DFT results

C11H13BrN2O2 (P21)
functional: r2SCAN+rVV10 shifted to the HSE06 gap
refractive index along the c axis at 589 nm: 1.68
b-axis refractive index at 589 nm: 1.80
index of refraction for 589 nm light polarized perpendicular to the bc-plane: 1.95

LaO8Sb2Y (I-4, #82)
functional: r2SCAN meta-GGA
mean Bader effective charge QB of La: 2.25 e
mean Bader effective charge QB of Y: 2.33 e
mean Bader effective charge QB of Sb: 2.93 e
mean Bader effective charge QB of O: -1.31 e

neodymium manganese silicide (NdMnSi2) (Cmcm, #63)
functional: r2SCAN meta-GGA
largest local spin moment inside an atomic sphere, neglecting 4f moments: 3.24 μ_B

scandium cobalt aluminum boride (Sc2Co5AlB2) (P4/mbm, #127)
functional: r2SCAN meta-GGA
Co–B nearest-neighbor distance: 2.04 Å
Co–Al nearest-neighbor distance: 2.50 Å
Sc–B nearest-neighbor distance: 2.50 Å

CaCu2(P2O7)2 (P-1)
functional: r2SCAN meta-GGA
conduction-band effective mass: 10.00 m0

Ta-Rh-Ir-Zn compound TaRhIrZn (I-4m2, #119)
functional: r2SCAN meta-GGA
formation energy: -0.66 eV per atom

scandium zirconium copper silicide (ScZr2Cu4Si4) (Immm, #71)
functional: r2SCAN meta-GGA
n(Sc 3d) per atom summed over filled states: 2.0
Sc 3d-band center vs. EF (occupied states): -2.27 eV
n(Zr 4d) per atom summed over filled states: 3.3
Zr 4d-band center vs. EF (occupied states): -3.02 eV
n(Cu 3d) per atom summed over filled states: 9.7
Cu 3d-band center vs. EF (occupied states): -4.22 eV

potassium copper molybdenum bromide (KCu2MoBr8) (P-1, #2)
functional: r2SCAN+U+rVV10
calculated band gap Eg: 0.67 eV

indium telluride (In5Te6) (C2/m, #12)
functional: r2SCAN+rVV10
average interband dielectric loss factor ε″ over the 800–2500 nm band: 12

HfZrNbPd (P4mm)
functional: r2SCAN meta-GGA
Hf–Pd nearest-neighbor distance: 2.89 Å
Hf–Nb nearest-neighbor distance: 2.92 Å
Zr–Pd nearest-neighbor distance: 2.93 Å

Fr2SiTe3 (C2/m, #12)
functional: r2SCAN+rVV10
mean Bader effective charge QB of Fr: 0.78 e
mean Bader effective charge QB of Si: 0.95 e
mean Bader effective charge QB of Te: -0.84 e

B2H8KNa (R-3m, #166)
functional: r2SCAN meta-GGA
average Bader volume per K atom: 20.3 Å³
average Bader volume per Na atom: 9.5 Å³
average Bader volume per B atom: 3.9 Å³
average Bader volume per H atom: 10.7 Å³

CCe3I5 (P-1, #2)
functional: r2SCAN+U
hole effective mass at 10° from the b axis: 0.98 m0
hole effective mass along a direction 13° from [10−1]: 4.5 m0
hole effective mass along a direction 25° from [111]: 6.7 m0

C20H12Br2N2 (P-1, #2)
functional: r2SCAN+rVV10
energy above the convex hull: 293 meV/atom
cohesive energy: 5.35 eV per atom
density: 1.84 g/cm³

strontium palladium silicide (SrPdSi2) (Cmcm, #63)
functional: r2SCAN meta-GGA
main component Vzz of the EFG tensor at Sr: 2.77 ×10²¹ V/m²
EFG asymmetry (Sr): 0.38
magnitude of the Sr quadrupole coupling constant: 20.4 MHz
highest NQR transition frequency for Sr: 3.37 MHz
main component Vzz of the EFG tensor at Pd: -4.37 ×10²¹ V/m²
EFG asymmetry (Pd): 0.72

Ba2Sr6MnTi7O24 (Cmm2)
functional: r2SCAN+U
C44: 121 GPa
C55: 121 GPa
C66: 111 GPa